First-principles data

Q: What does a learned potential give for amorphous Al–Si–Ti–O–N (23.3 at.% Al, 15.5 at.% Si, 2 at.% Ti, 37.3 at.% O and 21.9 at.% N)?
A: The mass density is 2.899 g/cm³, the atomic number density is 84.553 atoms/nm³ and the mean cation co-ordination number is 4.219.